r2SCAN+rVV10 run on F/HfN(100) with 14.7 F atoms nm⁻² adsorbed on the originally clean surface, reaction 1/2 F2(g) → F(surface), 0.81 nm² cell (remark: not checked against measurements; a rebuilt layer, which a real surface needn't reach; r2SCAN+rVV10's magnetism here may be an artefact) finished: mean reaction energy (from zero up to this coverage) = -5.05 eV, mean reaction energy (from 9.8 per nm² up to this coverage) = -4.59 eV
DD-r2SCAN run on monoclinic HfO2 in P21/c, lithium interstitial adjacent to a tin dopant on a hafnium site, in its lowest form at each charge (remark: not checked against measurements) finished: relaxation volume (charge -1, Fermi level at the valence band top) = 18.0 Å³, relaxation volume (charge -1, Fermi level at the conduction band bottom) = 16.8 Å³, slope of the formation energy with tensile biaxial strain in the (001) plane (charge -1, Fermi level at the valence band top) = -287 meV/%, slope of the formation energy with tensile strain under uniaxial stress along [100] (charge -1, Fermi level at the valence band top) = -138 meV/%
HSE06 hybrid DFT run on wurtzite AlN, zirconium dopant on an aluminum site adjacent to a zirconium dopant on an aluminum site, charge -1, spin 1/2, about Cs symmetry, nucleus: Zr with 5 N at 2.11 to 2.62 Å, part of the defect and with the most spin (remark: hardly checked against measurements for such a metal; the orbital term is left out, and may be large; the isotropic part lacks core polarization) finished: axial ⁹¹Zr hyperfine coupling b (A∥ = a + 2b) = 8.94 MHz
ωB97M-V//ωB97X-D3(BJ) run on encounter complex of TaBr5 and (CH3)2NNH2 in the gas-phase protolysis yielding Ta(CH3N(CH3)NH)Br4 and HBr, singlet (remark: not checked against measurements) finished: enthalpy at 298 K relative to the separated reactants = -114.4 kJ/mol
HSE06 hybrid DFT run on cubic Y2O3 in Ia-3, Si on Y's site next to a vacancy of Y, charge -1, spin 1/2, on the Y site with 6 O at a mean 2.28 Å and the Y site with 6 O at a mean 2.28 Å, about C1 symmetry, nucleus: O with 4 Y at 2.21 to 2.33 Å, 2.78 Å from the atom with the most spin (remark: this charge is never the stable one) finished: net p spin on the atom (in its PAW sphere) = 0.035 electrons
r2SCAN meta-GGA run on added Al atom in a-La2Si2O7, charge +1, mean over cells (remark: a learned potential made the glass; a saddle is unconfirmed) finished: strain energy of the glass (at the transition state of migration) = 6.51 eV
PBEsol ΔSCF on r2SCAN+rVV10 geometries run on amorphous Al2O3 surface at a coverage of 7.2 F atoms per nm², C atom (bonded to 3 H and N; one of 4 alike) of intact adsorbed SiMe2(NMe2)2, coverage 0.90 per nm² (remark: not checked against measurements; one small patch, and a learned potential made the glass; the surface is metastable, as it has a lower form) finished: core-level C 1s binding-energy shift (relative to C bonded to 3 H and N in gaseous SiMe2(NMe2)2) = 1.45 eV
ωB97M-V//ωB97X-D3(BJ) run on gas-phase W(CH3)6···AlCl3 adduct formed prior to ligand exchange to W(CH3)5Cl and Al(CH3)Cl2, singlet (remark: not checked against measurements) finished: enthalpy at 298 K relative to the separated reactants = -52.5 kJ/mol
r2SCAN meta-GGA run on wurtzite GaN in P63mc, native nitrogen interstitial adjacent to a boron dopant on a gallium site, charge +3, Cs symmetry, local vibrational mode: the 2nd highest of 13 finished: share of the mode's kinetic energy (on the defect's B) = 0.67, share of the mode's kinetic energy (on an N 1.45 Å from the defect's B) = 0.16, share of the mode's kinetic energy (on an N 1.46 Å from the defect's B) = 0.15, angle of the motion from the c axis (for the defect's B) = 34 degrees
harmonic transition-state theory on r2SCAN+rVV10//rev-vdW-DF2 run on CHCHCHCHC(ads) → CHCHCHC(ads) + CH(ads) on HfSi(210) (Si termination, cell axes b < c < a) (remark: the same calculation in rev-vdW-DF2 missed its lab check on barriers; the barrier may be too low, as DFT didn't follow the whole path) finished: log10 of the forward rate constant in s⁻¹ (200 °C) = 1.7, log10 of the forward rate constant in s⁻¹ (300 °C) = 3.7, log10 of the forward rate constant in s⁻¹ (400 °C) = 5.1, log10 of the backward rate constant in s⁻¹ (300 °C, per site at unit coverages) = 3.4
PBEsol ΔSCF on r2SCAN+rVV10 geometries run on Ru(0001)-(2×2) with 0.25 ML of O in hcp sites, C atom (bonded to 2 H and 2 C; one of 2 alike) of intact adsorbed (benzene)(1,3-cyclohexadiene)ruthenium, coverage 0.99 per nm² (remark: not checked against measurements; partly dissociated, with a bond stretched by over 18%; at best metastable, as a reacted form is lower) finished: core-level C 1s binding-energy shift (relative to C bonded to 2 H and 2 C in gaseous Ru(C6H6)(chd), after adding the adsorbate-free surface's work function) = 0.07 eV
LAK on r2SCAN geometries run on amorphous In-Ga-Zn-O (In:Ga:Zn = 1:4:1), In atom (bonded to 6 O; 2.67 Å from the defect) at interstitial H (charge +1; as a hydroxyl; nearest metals Zn at 2.4 Å, Ga at 2.6 Å, In at 2.7 Å, Ga at 2.9 Å and Ga at 3.3 Å) (remark: such values missed their lab check, which had only other elements; a learned potential made the glass) finished: quadrupole coupling C_Q of ¹¹⁵In = -65 MHz
HISS run on 4H-SiC in P63mc, missing silicon atom adjacent to a gallium dopant on a silicon site, on the hexagonal site of Si and the hexagonal site of Si, net spin 1 μB at charge 0 and 2 μB at charge -1, in a metastable form at charge -1 (remark: the same atoms are lower as another defect; may be a broken-symmetry spin state; the spin is unsure; the pair isn't bound at some charges; this method missed its lab check) finished: transition level above valence band (0/-1) = 0.84 eV, transition level below conduction band (0/-1) = 2.84 eV
LAK on r2SCAN geometries run on amorphous In-Ga-Zn-O (In:Ga:Zn = 5:1:6), In atom (bonded to 6 O; 3.65 Å from the defect) at an O vacancy (charge 0; the missing O was bonded to 1 In and 2 Zn; nearest metals In at 1.3 Å, Zn at 1.7 Å, Zn at 2.7 Å, Zn at 2.8 Å and Zn at 3.2 Å) (remark: such values missed their lab check, which had only other elements; a learned potential made the glass; includes a lasting rearrangement of the glass) finished: quadrupole coupling C_Q of ¹¹⁵In = -136 MHz
LAK on r2SCAN geometries run on amorphous In-Ga-O with In:Ga = 3:1, H atom (of a hydroxyl; nearest O at 0.990 and 1.70 Å; its O has In at 2.08 Å (which has 5 O), In at 2.24 Å (6 O)) at interstitial H (charge -1; as a hydroxyl; nearest metals In at 2.6 Å, In at 2.6 Å, In at 3.0 Å, In at 3.0 Å and Ga at 3.2 Å) (remark: such values missed their lab check, which had only other elements; a learned potential made the glass; it may ionize in a larger cell; metals trap two of the electrons, and in HSE06 such forms are almost never as stable as charge +1; includes a lasting rearrangement of the glass) finished: quadrupole coupling C_Q of ²H = 0.214 MHz, field-gradient asymmetry η = 0.13
rev-vdW-DF2 with HSE06 band edges run on GaAlSb2 in P-4m2, interstitial B, an ordered alloy, with the pure elements as reservoirs (remark: a lower state may be missing; the guest may have taken a host atom's site; not checked against measurements) finished: formation energy with Fermi level in mid gap = 3.07 eV, most stable charge with Fermi level in mid gap = 1 e
DFT (PBEsol) run on α-cristobalite SiO2(101) surface with 4.9 single silanol groups per nm², band of the bend of OH bonded to Ru and Si (one mode per cell) at the reacting site before the step O-Ru(C5H5)* + HCOOH → O-Ru(O2CH)* + CpH (earlier: RuCp2 binds at O-H and loses Cp as CpH), 1.6 nm² cell (remark: not checked against measurements; rough, from few k-points) finished: infrared intensity (per cell, summed over both in-plane directions) = 340 km/mol
optB86b-vdW run on monolayer BN on a polar monolayer of CuBiP2Se6, √7×√7 on 1×1 cells, rotated by 19°, the polar layer strained to fit, as the polar layer's dipole switches from away from BN to toward it (remark: not checked against measurements; sensitive to the choice of valence shells) finished: change in energy = -0.74 meV/Å²
RPBE run on single boron atom on the (100) face of copper (remark: the same calculation in r2SCAN+rVV10 missed its lab check on barriers; the search for paths was incomplete; a saddle lies slightly off the traced path) finished: hopping diffusion barrier in the easiest direction = 0.492 eV
rev-vdW-DF2 run on SiHCl3 adsorbed on Ru/Si-terminated CsCl-type RuSi(110) precovered with 7.2 Cl per nm², 0.97 nm² cell (remark: this method missed its lab check on clean surfaces; an adsorbed state may be short-lived; it may split as it lands; it binds differently on the clean surface) finished: change in adsorption energy from the clean surface (positive if weaker) = 0.01 eV
HSE06 hybrid DFT run on iron ad-atom on a single freestanding sheet of 2H-phase MoSe2 (remark: such sites, shapes and spins missed their lab check) finished: height of the Fe atom above the sheet's outer atomic plane (charge 0) = 1.54 Å, Bader charge of the Fe atom (charge 0) = 0.50 e, net spin moment (charge -1) = 5 μB, distance from the Fe atom to its nearest neighbour, Se (charge -1) = 2.22 Å, Bader charge of the Fe atom (charge -1) = 0.65 e
RPBE on r2SCAN geometries run on Nb substituting for Ta in amorphous Ta40W35Si25, mean over sites (remark: not checked against measurements; a learned potential made the glass; only 2 sites gave a value; sites were chosen for an easy hop of the host's atom) finished: binding energy to a neighbouring Ta vacancy (positive if they attract) = 0.04 eV, barrier to hop into a neighbouring Ta vacancy = 0.78 eV, activation energy of the vacancy hop relative to Ta's own (barrier difference less binding) = -0.10 eV
rev-vdW-DF2 run on splitting of surface-bound Si3H8 into adsorbed SiH3SiHSiH3 and one hydrogen adatom on the silicon-terminated (111) face of CoSi2 precovered with 9.0 chlorine atoms per square nanometer, 1.12 nm² cell (remark: this method missed its lab check on clean surfaces' barriers; the surface itself rearranges; the layer rearranges into a higher form than its reference, and a lower one may exist; may include a further rebuilding of the surface) finished: activation barrier from the adsorbed reactant = 2.17 eV, reverse activation barrier from the separately adsorbed products = 1.18 eV, energy of the transition state relative to the gas-phase reactant = 1.80 eV
DFT (PBEsol) run on uncovered (111) face of aluminum, band of the symmetric C-H stretch of CH3 bonded to N (2 modes per cell) at the reacting site before the step SiMe3* → SiMe2* + Me* (earlier: SiMe3(NMe2) dissociates at its bond to NMe2), 1.1 nm² cell (remark: not checked against measurements) finished: infrared intensity (per cell, field normal to the surface) = 6.6 km/mol
DD-RSH-CAM run on cubic BP, erbium dopant on a boron site (remark: not converged with the cell's size; 4f levels left out) finished: transition level above valence band (+1/0) = 0.30 eV, transition level below conduction band (+1/0) = 1.65 eV
RPBE run on volume diffusion of tungsten in iridium (remark: the same calculation in r2SCAN missed its lab check) finished: activation energy including any defect formation = 4.58 eV
r2SCAN ΔSCF on r2SCAN+rVV10 geometries run on bare (-111) surface of monoclinic ZrO2, In atom (bonded to 3 C, and to O of the surface) of intact adsorbed InMe3, coverage 0.75 per nm² (remark: not checked against measurements) finished: core-level In 3d5/2 binding-energy shift (relative to In bonded to 3 C in gaseous InMe3) = -1.69 eV, initial-state part of the In 3d5/2 shift (relative to In bonded to 3 C in gaseous InMe3) = -0.40 eV, final-state (screening) part of the In 3d5/2 shift (relative to In bonded to 3 C in gaseous InMe3) = -1.29 eV
DD-r2SCAN run on diamond cubic Si, chromium interstitial adjacent to a gold substitutional, net spin 3 μB at charge 0 and 4 μB at charge -1 (remark: such values missed their lab check) finished: emission width at 0 K (hole capture at charge -1) = 0.10 eV
ωB97X-D3(BJ) run on gas-phase abstraction Rh(EtCp)(CO)2 + Br → Rh(cyclo[C(CHCH3)CHCHCHCH])(CO)2 + HBr finished: Hirshfeld charge on the Rh in the first product = 0.21 e, Br-H distance (new bond in the second product) = 1.42 Å, Br-H Mayer bond order (new bond in the second product) = 0.99, Hirshfeld charge on the Br in the second product = -0.10 e
PBEsol on HSE06 geometries run on B4 ZnO, nitrogen dopant on an oxygen site adjacent to an indium dopant on a zinc site, charge +1, spin 1/2, about C1 symmetry, nucleus: Zn with 3 O at 1.95 to 1.99 Å and 1 N at 1.99 Å, 1.99 Å from the atom with the most spin (remark: the isotropic part lacks core polarization) finished: isotropic ⁶⁷Zn hyperfine coupling a = -9.09 MHz, axial ⁶⁷Zn hyperfine coupling b (A∥ = a + 2b) = 4.00 MHz
DFT-LDA run on perovskite SrTiO3 with 6 Ca for Sr and 6 Hf for Ti in 8 formula units, one quasi-random cell, stress-free, space group P1, pseudocubic axes a ≤ b ≤ c (remark: the same calculation in r2SCAN+rVV10 missed its lab check; the perovskite cell's tilts and polarity may come from its cation order; the cell is polar, so this may be a frozen ferroelectric's response; omits the quantum motion that keeps real SrTiO3 non-polar) finished: soft-mode frequency along a = 67 cm-1, soft-mode frequency along b = 191 cm-1, soft-mode frequency along c = 189 cm-1, soft-mode share of the ionic permittivity along a = 0.18, soft-mode share of the ionic permittivity along b = 0.13, soft-mode share of the ionic permittivity along c = 0.07
r2SCAN meta-GGA run on amorphous In-Ga-Zn oxide (In:Ga:Zn = 3:2:1), 13 non-hydroxyl O atoms (those within 4 Å of the defect) at interstitial H (charge +1; as a hydroxyl; nearest metals Zn at 2.4 Å, In at 2.6 Å, Zn at 2.8 Å, Ga at 3.2 Å and Ga at 3.4 Å) (remark: not checked against measurements; a learned potential made the glass; without the cell's charged background, about 0.2 eV higher per unit of positive charge) finished: mean initial-state O 1s binding-energy shift (relative to the same atoms without the defect) = 0.02 eV